Simulation summary

| compound | system | method | remark | result |
|---|---|---|---|---|
| polar orthorhombic Hf0.5Zr0.5O2 (space group 29) with cation-site Ho at 6.25% and compensating O vacancies on 1.56% of the O sublattice | 0 GPa, Hf15Zr15Ho2O63 quasirandom supercell, single configuration, single domain, 1-axis on the long axis, 3-axis on the polarization vector as defined from cubic fluorite | LDA | not checked against measurements | elastic tensor component C11 395 GPa; elastic tensor component C22 390 GPa; elastic tensor component C33 379 GPa; elastic tensor component C23 134 GPa; elastic tensor component C13 133 GPa; elastic tensor component C12 166 GPa |
| polar orthorhombic (Pca21) HfO2 with Al on 6.25% of the cation sites, Ce on 3.12% of the cation sites and compensating vacancies on 1.56% of the O sites | stress-free, one quasi-random Hf29Al2CeO63 cell, single domain, axis 1 the long one and 3 along the polarization as counted from fluorite | LDA | not checked against measurements | elastic tensor component C11 377 GPa; elastic tensor component C22 397 GPa; elastic tensor component C33 383 GPa; elastic tensor component C23 136 GPa; elastic tensor component C13 127 GPa; elastic tensor component C12 157 GPa |
| w-AlN:B with B at 8.33% of cation sites | no applied stress, one SQS realization with cell contents Al44B4N48, uniformly poled (one domain) | LDA | not checked against measurements | elastic tensor component C11 414 GPa; elastic tensor component C12 148 GPa; elastic tensor component C13 118 GPa; elastic tensor component C33 385 GPa; elastic tensor component C44 122 GPa |
| wurtzite AlN with Zr on 6.25% of the cation sites and compensating vacancies on 2.08% of the cation sites | (0001) film at +1% biaxial strain, one quasi-random Al44Zr3N48 cell, single domain | r2SCAN+rVV10 | not checked against measurements | elastic tensor component C11 353 GPa; elastic tensor component C12 130 GPa; elastic tensor component C13 111 GPa; elastic tensor component C33 294 GPa; elastic tensor component C44 118 GPa |
| Pca2_1 ZrO2:Sc with 6.25% Sc on the cation sublattice and 1.56% compensating plus 3.12% uncompensated V_O on the O sublattice | 0 GPa, Zr30Sc2O61 quasirandom supercell, single configuration, single domain, 1-axis on the long axis, 3-axis on the polarization vector as defined from cubic fluorite | PBEsol | not checked against measurements | elastic tensor component C11 341 GPa; elastic tensor component C22 350 GPa; elastic tensor component C33 339 GPa; elastic tensor component C23 121 GPa; elastic tensor component C13 112 GPa; elastic tensor component C12 141 GPa |
| polar orthorhombic (Pca21) HfO2 with Ti on 12.5% of the cation sites | stress-free, one quasi-random Hf28Ti4O64 cell, single domain, axis 1 the long one and 3 along the polarization as counted from fluorite | r2SCAN | not checked against measurements | elastic tensor component C11 262 GPa; elastic tensor component C22 388 GPa; elastic tensor component C33 382 GPa; elastic tensor component C23 109 GPa; elastic tensor component C13 52 GPa; elastic tensor component C12 88 GPa |
| wurtzite GaN with Mg on 25% of the cation sites and Si on 25% of the cation sites | stress-free, one quasi-random Ga24Mg12Si12N48 cell, single domain | r2SCAN | not checked against measurements | elastic tensor component C11 332 GPa; elastic tensor component C12 124 GPa; elastic tensor component C13 97 GPa; elastic tensor component C33 345 GPa; elastic tensor component C44 97 GPa |
| w-Al0.83Sc0.17N:Gd with Gd at 16.7% of cation sites | no applied stress, one SQS realization with cell contents Al32Sc8Gd8N48, uniformly poled (one domain) | r2SCAN | not checked against measurements | elastic tensor component C11 269 GPa; elastic tensor component C12 137 GPa; elastic tensor component C13 121 GPa; elastic tensor component C33 233 GPa; elastic tensor component C44 84 GPa |
| w-Al0.75Sc0.25N:Ga with Ga at 16.7% of cation sites | (0001) monodomain film, in-plane biaxial strain +2%, a single quasi-random Al28Sc12Ga8N48 configuration | LDA | not checked against measurements | elastic tensor component C11 302 GPa; elastic tensor component C12 137 GPa; elastic tensor component C13 128 GPa; elastic tensor component C33 198 GPa; elastic tensor component C44 108 GPa |
| GaN (wurtzite), Ca content 4.17% and Ta content 2.08% of cation sites | no applied stress, one SQS realization with cell contents Ga45Ca2TaN48, uniformly poled (one domain) | HSE06 | not checked against measurements | elastic tensor component C11 338 GPa; elastic tensor component C12 130 GPa; elastic tensor component C13 102 GPa; elastic tensor component C33 355 GPa; elastic tensor component C44 92 GPa |
| wurtzite AlN with Lu on 16.7% of the cation sites | (0001) film at -1% biaxial strain, one quasi-random Al40Lu8N48 cell, single domain | PBEsol | not checked against measurements | elastic tensor component C11 325 GPa; elastic tensor component C12 147 GPa; elastic tensor component C13 123 GPa; elastic tensor component C33 289 GPa; elastic tensor component C44 89 GPa |
| polar orthorhombic (Pca21) HfO2 with Ti on 12.5% of the cation sites | (001) film at -2% biaxial strain, one quasi-random Hf28Ti4O64 cell, single domain, axis 1 the long one and 3 along the polarization as counted from fluorite | r2SCAN+rVV10 | not checked against measurements | elastic tensor component C11 469 GPa; elastic tensor component C22 422 GPa; elastic tensor component C33 432 GPa; elastic tensor component C23 154 GPa; elastic tensor component C13 138 GPa; elastic tensor component C12 199 GPa |
| polar orthorhombic Hf0.5Zr0.5O2 (space group 29) with cation-site Zn at 3.12% and compensating O vacancies on 1.56% of the O sublattice | Zr16Hf15ZnO63 SQS (one configuration), (111) film, in-plane strain 0% biaxial, single domain, long axis labelled 1, polarization axis labelled 3 with its sense taken from the fluorite parent | LDA | not checked against measurements | elastic tensor component C11 385 GPa; elastic tensor component C22 387 GPa; elastic tensor component C33 381 GPa; elastic tensor component C23 133 GPa; elastic tensor component C13 126 GPa; elastic tensor component C12 155 GPa |
| polar orthorhombic (Pca21) Hf0.5Zr0.5O2 with Al on 12.5% of the cation sites and compensating vacancies on 3.12% of the O sites | (001) film at 0% biaxial strain, one quasi-random Hf14Zr14Al4O62 cell, single domain, axis 1 the long one and 3 along the polarization as counted from fluorite | PBEsol | not checked against measurements; the polar phase is strongly distorted; a more distorted form of the stress-free polar phase is lower; linear only in small strains | elastic tensor component C11 302 GPa; elastic tensor component C22 338 GPa; elastic tensor component C33 308 GPa; elastic tensor component C23 89 GPa; elastic tensor component C13 104 GPa; elastic tensor component C12 128 GPa |
| Pca2_1 Hf0.5Zr0.5O2:(La,Y) with 3.12% La and 3.12% Y on the cation sublattice and 1.56% charge-compensating V_O on the O sublattice | 0 GPa, Hf15Zr15LaYO63 quasirandom supercell, single configuration, single domain, 1-axis on the long axis, 3-axis on the polarization vector as defined from cubic fluorite | PBEsol | not checked against measurements | elastic tensor component C11 358 GPa; elastic tensor component C22 358 GPa; elastic tensor component C33 357 GPa; elastic tensor component C23 119 GPa; elastic tensor component C13 113 GPa; elastic tensor component C12 142 GPa |
| AlN (wurtzite), Ga content 12.5% and Lu content 12.5% of cation sites | no applied stress, one SQS realization with cell contents Al36Ga6Lu6N48, uniformly poled (one domain) | r2SCAN+rVV10 | not checked against measurements | elastic tensor component C11 343 GPa; elastic tensor component C12 139 GPa; elastic tensor component C13 119 GPa; elastic tensor component C33 313 GPa; elastic tensor component C44 101 GPa |
| polar orthorhombic (Pca21) Hf0.5Zr0.5O2 with La on 12.5% of the cation sites, Ce on 6.25% of the cation sites and compensating vacancies on 3.12% of the O sites | stress-free, one quasi-random Hf13Zr13La4Ce2O62 cell, single domain, axis 1 the long one and 3 along the polarization as counted from fluorite | LDA | not checked against measurements; the polar phase is strongly distorted | elastic tensor component C11 354 GPa; elastic tensor component C22 383 GPa; elastic tensor component C33 377 GPa; elastic tensor component C23 145 GPa; elastic tensor component C13 131 GPa; elastic tensor component C12 144 GPa |
| wurtzite Al0.75Sc0.25N with 2.08% Hf on the cation sublattice and 2.08% C on the anion sublattice | no applied stress, one SQS realization with cell contents Al35Sc12HfCN47, uniformly poled (one domain) | r2SCAN+rVV10 | not checked against measurements | elastic tensor component C11 328 GPa; elastic tensor component C12 151 GPa; elastic tensor component C13 130 GPa; elastic tensor component C33 235 GPa; elastic tensor component C44 106 GPa |
| polar orthorhombic HfO2 (space group 29) with cation-site Nd at 6.25% and compensating O vacancies on 1.56% of the O sublattice | Hf30Nd2O63 SQS (one configuration), (001) film, in-plane strain +2% biaxial, single domain, long axis labelled 1, polarization axis labelled 3 with its sense taken from the fluorite parent | LDA | not checked against measurements | elastic tensor component C11 302 GPa; elastic tensor component C22 366 GPa; elastic tensor component C33 343 GPa; elastic tensor component C23 114 GPa; elastic tensor component C13 95 GPa; elastic tensor component C12 103 GPa |
| polar orthorhombic ZrO2 (space group 29) with cation-site Gd at 6.25% and compensating O vacancies on 1.56% of the O sublattice | Zr30Gd2O63 SQS (one configuration), (001) film, in-plane strain +2% biaxial, single domain, long axis labelled 1, polarization axis labelled 3 with its sense taken from the fluorite parent | PBEsol | not checked against measurements | elastic tensor component C11 255 GPa; elastic tensor component C22 336 GPa; elastic tensor component C33 333 GPa; elastic tensor component C23 111 GPa; elastic tensor component C13 85 GPa; elastic tensor component C12 84 GPa |
| wurtzite AlN:In with 25% cation substitution and In columns running along the c axis | σ = 0, Al36In12N48 supercell, monodomain | r2SCAN+rVV10 | not checked against measurements | elastic tensor component C11 345 GPa; elastic tensor component C12 136 GPa; elastic tensor component C13 105 GPa; elastic tensor component C33 345 GPa; elastic tensor component C44 97 GPa |
| noncentrosymmetric orthorhombic Pca2₁ polymorph of Hf0.5Zr0.5O2 | Hf16Zr16O64 SQS (one configuration), (101) film, in-plane strain -1% biaxial, single domain, long axis labelled 1, polarization axis labelled 3 with its sense taken from the fluorite parent | r2SCAN | not checked against measurements | elastic tensor component C11 397 GPa; elastic tensor component C22 401 GPa; elastic tensor component C33 398 GPa; elastic tensor component C23 134 GPa; elastic tensor component C13 117 GPa; elastic tensor component C12 160 GPa |
| wurtzite Al0.67Sc0.33N with Ca on 6.25% of the cation sites and compensating vacancies on 2.08% of the N sites | no applied stress, one SQS realization with cell contents Al29Sc16Ca3N47, uniformly poled (one domain) | LDA | not checked against measurements | elastic tensor component C11 258 GPa; elastic tensor component C12 141 GPa; elastic tensor component C13 130 GPa; elastic tensor component C33 187 GPa; elastic tensor component C44 92 GPa |
| wurtzite GaN with Ca on 16.7% of the cation sites and Ti on 16.7% of the cation sites | (0001) film at 0% biaxial strain, one quasi-random Ga32Ca8Ti8N48 cell, single domain | r2SCAN | not checked against measurements | elastic tensor component C11 260 GPa; elastic tensor component C12 125 GPa; elastic tensor component C13 106 GPa; elastic tensor component C33 240 GPa; elastic tensor component C44 69 GPa |
| polar orthorhombic HfO2 (space group 29) with cation-site In at 6.25% and compensating O vacancies on 1.56% of the O sublattice | Hf30In2O63 SQS (one configuration), (111) film, in-plane strain 0% biaxial, single domain, long axis labelled 1, polarization axis labelled 3 with its sense taken from the fluorite parent | LDA | not checked against measurements | elastic tensor component C11 407 GPa; elastic tensor component C22 403 GPa; elastic tensor component C33 401 GPa; elastic tensor component C23 141 GPa; elastic tensor component C13 134 GPa; elastic tensor component C12 167 GPa |
| polar orthorhombic (Pca21) ZrO2 with Yb on 6.25% of the cation sites and compensating vacancies on 1.56% of the O sites | stress-free, one quasi-random Zr30Yb2O63 cell, single domain, axis 1 the long one and 3 along the polarization as counted from fluorite | PBEsol | not checked against measurements | elastic tensor component C11 350 GPa; elastic tensor component C22 365 GPa; elastic tensor component C33 361 GPa; elastic tensor component C23 125 GPa; elastic tensor component C13 114 GPa; elastic tensor component C12 145 GPa |
| polar o-ZrO2 co-doped on the cation sublattice with Sc (12.5%) and Ta (12.5%) | 0 GPa, Zr24Sc4Ta4O64 quasirandom supercell, single configuration, single domain, 1-axis on the long axis, 3-axis on the polarization vector as defined from cubic fluorite | LDA | not checked against measurements | elastic tensor component C11 392 GPa; elastic tensor component C22 389 GPa; elastic tensor component C33 370 GPa; elastic tensor component C23 130 GPa; elastic tensor component C13 121 GPa; elastic tensor component C12 159 GPa |
| noncentrosymmetric orthorhombic Pca2₁ polymorph of HfO2 | single-domain (011) epitaxial film at -1% in-plane biaxial strain, 1 ∥ long axis, 3 ∥ polarization defined relative to the fluorite phase | PBEsol | not checked against measurements | elastic tensor component C11 427 GPa; elastic tensor component C22 416 GPa; elastic tensor component C33 399 GPa; elastic tensor component C23 140 GPa; elastic tensor component C13 134 GPa; elastic tensor component C12 172 GPa |
| wurtzite AlN co-doped with 4.17% C and 4.17% O on the anion sublattice | σ = 0, Al48C2N44O2 supercell, monodomain | PBEsol | not checked against measurements | elastic tensor component C11 368 GPa; elastic tensor component C12 134 GPa; elastic tensor component C13 107 GPa; elastic tensor component C33 335 GPa; elastic tensor component C44 108 GPa |
| Ge-doped polar orthorhombic (Pca2_1) ZrO2 with Ge on 3.12% of the cation sites and uncompensated vacancies on 1.56% of the O sites | 0 GPa, Zr31GeO63 quasirandom supercell, single configuration, single domain, 1-axis on the long axis, 3-axis on the polarization vector as defined from cubic fluorite | PBEsol | not checked against measurements | elastic tensor component C11 345 GPa; elastic tensor component C22 348 GPa; elastic tensor component C33 341 GPa; elastic tensor component C23 114 GPa; elastic tensor component C13 102 GPa; elastic tensor component C12 133 GPa |
| Ge-doped polar orthorhombic Hf0.5Zr0.5O2 (Pca2₁) with Ge on 6.25% of cation sites | Hf15Zr15Ge2O64 SQS (one configuration), (001) film, in-plane strain 0% biaxial, single domain, long axis labelled 1, polarization axis labelled 3 with its sense taken from the fluorite parent | LDA | not checked against measurements | elastic tensor component C11 360 GPa; elastic tensor component C22 393 GPa; elastic tensor component C33 391 GPa; elastic tensor component C23 139 GPa; elastic tensor component C13 117 GPa; elastic tensor component C12 145 GPa |
| polar orthorhombic (Pca21) ZrO2 with Sn on 3.12% of the cation sites | stress-free, one quasi-random Zr31SnO64 cell, single domain, axis 1 the long one and 3 along the polarization as counted from fluorite | r2SCAN | not checked against measurements | elastic tensor component C11 328 GPa; elastic tensor component C22 382 GPa; elastic tensor component C33 374 GPa; elastic tensor component C23 121 GPa; elastic tensor component C13 89 GPa; elastic tensor component C12 124 GPa |